DFT results

compound	case	method	final N$_{vac}$(Ga)	final N$_{vac}$(In)	final N$_{vac}$(O)	final N$_{vac}$(Zn)	final N$_{int}$ + N$_{off}$-site + N$_{antisite}$	N$_{repl}$ (same-species replacements)
IGZO	O primary knock-on atom (PKA), layered, Ga/Zn-ordered structure, axes b < a < c, bonded to 3 In and 1 Zn, 182-atom cell at 0 K, kicked along [-0.74 1 -0.52], 51° from pointing at a bonded neighbour, on a line that passes 0.7 Å from the Ga atom 3.8 Å ahead, one trajectory after a recoil of 17.2 eV	r²SCAN molecular dynamics	0.00	0.00	1	0.00	2	0.00